Within PBEsol, NiPd2Zn3 [P4/mmm] is found to have a computed bandgap of 0.00 eV.
an Al₃BNP₃(0 1 0) slab [Cm, #8] (8.7 Å film) was studied in PBEsol, where its computed bandgap equals 0.67 eV.